DFT results

We ran HISS on an O vacancy with added H and F near the interface of SiO2 on Si0.75Ge0.25(001) strained to Si (at a depth of 0.3 Å in the Si$_{0.75}$Ge$_{0.25}$ from interface 1) (remark: one site in one model; a metastable level in HSE06; the same calculation in HSE06 missed its lab check) and found that its defect transition level (+2/+1) above E$_{V}$ of Si$_{0.75}$Ge$_{0.25}$ is 0.66 eV. When B_Si near the interface of HfO$_{2}$/SiO$_{2}$ on Si-strained Si$_{0.75}$Ge$_{0.25}$(001) (0.0 Å beneath interface 1 in Si$_{0.75}$Ge$_{0.25}$, upper (001) Si$_{0.75}$Ge$_{0.25}$–SiO$_{2}$ interface) is calculated with HSE06 (remark: one site in one model; this method missed its lab check), the defect transition level (0/-1) above E$_{V}$ of Si$_{0.75}$Ge$_{0.25}$ is 0.33 eV.